BeF4K2 (Pnma, No. 62)
functional: r2SCAN
m_h* (∥ a): 13 m0
hole effective mass along [010]: 13 m0
hole effective mass along the c axis: 21 m0

AgAlRb2Sb2 (Ibam, No. 72)
functional: r²SCAN+rVV10
hole effective mass along the c axis: 0.27 m0
m_h* (∥ a): 0.40 m0
hole effective mass along [010]: 12 m0

Ce2CuLaN4 (Cmcm, No. 63)
functional: r2SCAN
hole effective mass along the c axis: 1.6 m0
m_h* (∥ a): 2.1 m0
hole effective mass along [010]: 8.8 m0

Li2NpTe4Tl2 (C2/m, No. 12)
functional: r²SCAN+rVV10
hole mass 27° off [101]: 0.88 m0
hole effective mass along [010]: 1.0 m0
hole mass 12° off [10−1]: 3.0 m0

C11H21NO7 (P21, No. 4)
functional: r²SCAN+rVV10
m_h* (∥ a): 13 m0
hole effective mass along [010]: 14 m0

CsF6V (R-3m, No. 166)
functional: r2SCAN
ab-plane hole mass: 9.0 m0
hole effective mass along the c axis: 6.1 m0

MgTaVO6 (P42nm)
functional: r2SCAN
ab-plane hole mass: 1.9 m0
hole effective mass along the c axis: 3.0 m0

Er3HoLi4S8 (R-3m, No. 166)
functional: r2SCAN
ab-plane hole mass: 2.1 m0
hole effective mass along the c axis: 0.45 m0

PRbSn (P63mc, No. 186)
functional: r²SCAN+rVV10
ab-plane hole mass: 1.9 m0
hole effective mass along the c axis: 0.17 m0

CsF5MgRb2 (Immm, No. 71)
functional: r2SCAN
m_h* (∥ a): 5.7 m0
hole effective mass along [010]: 10 m0
hole effective mass along the c axis: 42 m0

CaCu2F11 (I4/mcm, No. 140)
functional: r2SCAN
ab-plane hole mass: 2.5 m0
hole effective mass along the c axis: 38 m0

HfK4Se4 (P42/nmc, No. 137)
functional: r²SCAN+rVV10
ab-plane hole mass: 2.6 m0
hole effective mass along the c axis: 5.7 m0

KS2Tm (R-3m, No. 166)
functional: r2SCAN
ab-plane hole mass: 0.61 m0
hole effective mass along the c axis: 4.3 m0

Cu2La2O2SSe (P4mm, No. 99)
functional: r2SCAN
ab-plane hole mass: 0.72 m0
hole effective mass along the c axis: 4.0 m0

RbLiUTe3 (Cmcm)
functional: r²SCAN+rVV10
m_h* (∥ a): 1.2 m0
hole effective mass along the c axis: 1.7 m0
hole effective mass along [010]: 4.9 m0

C7H13NO2S2 (P21, No. 4)
functional: r²SCAN+rVV10
m_h* (∥ a): 2.7 m0
hole effective mass along [010]: 3.0 m0

Pb2Bi2O7 (Cm)
functional: r2SCAN
hole effective mass m_h* at 11° from the (100) normal: 2.0 m0
hole effective mass along [010]: 2.3 m0
hole effective mass at 11 degrees from the crystallographic c direction: 3.8 m0

Sr3ZnPtO6 (R-3c)
functional: r2SCAN
ab-plane hole mass: 3.7 m0
hole effective mass along the c axis: 1.2 m0

C11H10N2O5 (P-1, No. 2)
functional: r²SCAN+rVV10
hole effective mass at 7 degrees from the crystallographic a direction: 22 m0

Bi2SnS4 (R-3m)
functional: r²SCAN+rVV10
ab-plane hole mass: 0.71 m0
hole effective mass along the c axis: 0.40 m0

CuMgO4V (Cmcm, No. 63)
functional: r2SCAN
hole effective mass along the c axis: 2.4 m0
hole effective mass along [010]: 3.0 m0
m_h* (∥ a): 7.0 m0

TlC3H2S (P-1, No. 2)
functional: r2SCAN
hole effective mass m_h* at 2° from the (100) normal: 0.67 m0
hole mass 10° off the ab-plane normal: 3.1 m0
hole effective mass at 10° from the b axis: 7.6 m0

Br9Cs3HgMn2 (R3m, No. 160)
functional: r²SCAN+U+rVV10
ab-plane hole mass: 1.2 m0

NaNb10O18 (P21/c, No. 14)
functional: r2SCAN
hole mass 20° off [101]: 8.9 m0
hole mass 4° off [10−1]: 12 m0
hole effective mass along [010]: 16 m0